DFT results

AM05 predicts that the Ta-V-Cr compound Ta5VCr2 (I4/mmm) (+4.5% biaxial strain parallel to (110)) has a mean density of states in a window of roughly ±0.2 eV centred on EF of 1.222 states/eV per atom.
AM05 predicts that the chromium nickel telluride CrNi2Te4 (C2/m) has a calculated E_gap of 0.00 eV.
HSE06 gives hexagonal U3O8 (starting from the Amm2 structure) a maximum local spin moment of 0.590 μ_B.
CHGNet 0.3.0 (machine-learned potential) gives the Mn-Ni compound Mn4Ni5 (I4/mmm) (+1.5% biaxial strain parallel to (001)) (remark: not the ground state) a strain energy of 1.398 meV per atom and a mean in-plane stress (negative in compression) of 1.388 GPa.
MACE-MPA-0 (machine-learned potential) predicts that the Rh-Co-Al compound Rh2CoAl4 (P4/mmm) has an average volume per atom of 14.4 A^3/atom.
optB88-vdW predicts that Sc6AlGaO (P42/mmc) (remark: doubtful: it includes the strain energy of another functional's geometry) has a formation energy from the elements of -1.02 eV atom⁻¹.
PBEsol gives Sn8GePb7 (P-4) a formation energy from the elements of 0.18 eV atom⁻¹.
r2SCAN50 gives BiBa2Sb3S8 (Cm) a calculated min. direct gap of 4.109 eV.
DD-r2SCANH predicts that XeF4 (I4/m) (at 4 GPa) has a calculated min. direct gap of 7.103 eV.
LDA+SOC gives AuBe5-type Ni5U (+4.5% biaxial strain parallel to (111)) a strain energy of 49.99 meV per atom and a mean in-plane stress (negative in compression) of 13.80 GPa.
HSE06 predicts that the Ru-Ni-Ga compound RuNi2Ga (P4/mmm) (lattice parameters set to FeNi2Ga values) has a calculated E_gap of 0.00 eV.
r2SCAN+D3(BJ) gives C8H6Se2 (P21/c) (at p = 1 GPa) (remark: doubtful: two programs disagree under rVV10) an electron effective mass of 1.97 m0.
MACE-MPA-0 (machine-learned potential) predicts that the Ni-Au-In compound NiAu8In5 (Amm2) (remark: doubtful: it relaxed to a cell whose proportions differ from the given one's by over 8%) has an average volume per atom of 19.4 A^3/atom.
PBEsol+DMFT predicts that the cobalt aluminum germanide CoAl6Ge2 (P-62m) (P-62m chemical order, 50% hetero-pairs) has a largest long-lived d-shell local moment in the paramagnetic state of 0.002 μ_B, a max. d-shell μ_inst of 1.301 μ_B and an effective mass enhancement of 1.040.
r2SCAN gives the Ca-V-Ni-Pd compound Ca2V2Ni11Pd (I4/mmm) an average volume per atom of 12.6 A^3/atom.
HSE06 gives CrInTe4 (P2/m) a maximum local spin moment of 3.373 μ_B.